| formula | space group | system | theory | density of states within about 0.2 eV of the Fermi level [states/eV per atom] |
|---|---|---|---|---|
| Ta4WN5 | #187 | under uniaxial strain of -1% in the [0001] direction | LAK | 0.205 |